* amorphous Al2O3, interstitial Cl, mean over sites: HSE (remark: this method failed its lab check; a learned potential made the glass) (1+/0) defect level above the top of the valence band 1.91 eV, (1+/0) defect level below the bottom of the conduction band 3.55 eV, (0/1-) defect level above the top of the valence band 1.26 eV, (0/1-) defect level below the bottom of the conduction band 4.21 eV, (1+/1-) defect level above the top of the valence band 1.58 eV, (1+/1-) defect level below the bottom of the conduction band 3.88 eV
* amorphous SiTiOx (Si:Ti = 91:9): a learned potential dens. 2.226 g/cc, atomic density 64.996 atoms/nm³, mean cationic coordination number 4.019
* non-crystalline La$_{2}$Hf$_{2}$O$_{7}$, point defect Mo$_\text{Hf}$, mean over sites: r²SCAN (remark: the same calculation in HSE06 failed its lab check; a learned potential made the glass) (2+/1+) defect level above the top of the valence band 1.77 eV, (1+/0) defect level above the top of the valence band 2.42 eV, (0/1-) defect level above the top of the valence band 2.96 eV
* non-crystalline GeSbSe (atomic ratio Ge:Sb:Se = 7:31:62): r2SCAN+rVV10 (remark: a learned potential made the glass) harmonic c$_{V}$ at 100 K 0.203 J/(g K), harmonic c$_{V}$ at 150 K 0.235 J/(g K), harmonic c$_{V}$ at 200 K 0.249 J/(g K), harmonic c$_{V}$ at 250 K 0.257 J/(g K), harmonic c$_{V}$ at 300 K 0.261 J/(g K), harmonic c$_{V}$ at 400 K 0.266 J/(g K)
* non-crystalline SiN$_{1.333}$, point defect Pt$_\text{Si}$, mean over sites: HSE (remark: this method failed its lab check in oxides; a learned potential made the glass; the carrier often lies away from the defect) (1+/0) defect level above the top of the valence band 0.52 eV, (1+/0) defect level below the bottom of the conduction band 3.68 eV, (1+/1-) defect level above the top of the valence band 0.86 eV, (1+/1-) defect level below the bottom of the conduction band 3.35 eV
* non-crystalline AgInSeS (atomic ratio Ag:In:Se:S = 22:12:28:38): r2SCAN+rVV10 (remark: a learned potential made the glass) dens. 5.113 g/cc, Young's modulus (Y) 32.781 GPa, average coordination number 3.787, mean bond distance 2.572 Å, formation energy relative to the pure elements -0.138 eV atom⁻¹
* amorphous Si92Ti8 oxide: r²SCAN (remark: a learned potential made the glass) ε(0) 4.125
* amorphous Ge26Te49S25: r2SCAN+rVV10 (remark: a learned potential made the glass) average Born effective charge of Ge 2.45 e, average Born effective charge of S -1.88 e, average Born effective charge of Te -0.33 e